Calculated properties

r2SCAN predicts that Ba4SrB3N6 (#229) (remark: metallic, and in good metals electrons carry most of the heat) has a Pugh's ductility index (B/G) of 2.62, a longitudinal sound velocity vL of 4.81 km/s, a shear wave velocity of 2.42 km/s, a Debye velocity of 2.71 km/s, a Debye temperature TD of 306 K and a theoretical minimum κL of 0.77 W/mK.